compound  symmetry  method  modulus of elasticity in shear [GPa]  modulus of elasticity in tension [GPa]  negative ratio of transverse to axial strain  density [g/cm3]  bulk modulus (K) [GPa]  elastic anisotropy index Aᵁ
Ag3As2Ca3Sb  P-62m  DFT (r2SCAN)  38.1  95.3  0.25  5.88  63.3  0.03
Mo3RhN  Pm-3m  DFT (r2SCAN)  147  378  0.29  10  298  0.35
B6TaZr2  P6/mmm  DFT (r2SCAN)  227  530  0.17  8.03  265  0.23
Sr2PbGe2  Cmmm  DFT (r2SCAN)  24.7  61.8  0.25  6.03  41.3  0.57